β-SiC, diffusion of the B$_{C}$-V$_{C}$ complex, path: the lowest for long-range travel, charge +1 / HSE06 (remark: not checked against measurements) / lowest principal value of the saddle's elastic dipole less the ground state's orientation average (positive if it expands the crystal) -10.6 eV / middle principal value of the saddle's elastic dipole less the ground state's orientation average (positive if it expands the crystal) -4.3 eV / highest principal value of the saddle's elastic dipole less the ground state's orientation average (positive if it expands the crystal) 29.2 eV